Crystal  System  Functional  Remark  log10 of the rate constant from the adsorbed state in s⁻¹ at 250 °C
amorphous SiO$_{2}$ with 4.1×10¹⁴ OH/cm²  reaction [C5H9O2]* + HfCp(NMe2)3 → NMe2* + [C5H9O2]Hf(C5H5)(NMe2)2 (HfCp(NMe2)3 = (cyclopentadienyl)tris(dimethylamido)hafnium) at a full inhibitor layer of pivalic acid (bound by tBuCOOH + OH* → C5H9O2* + H2O; 2.8 per nm²), less one molecule per cell,, 1.45 nm² supercell, gas pressure 10 Pa  transition-state theory on optB88-vdW//r2SCAN+rVV10  not checked against measurements; from a constrained structure, not a true saddle; one patch of a glass that a learned potential made; the slab has a lower form; with estimated vibrations  -8.4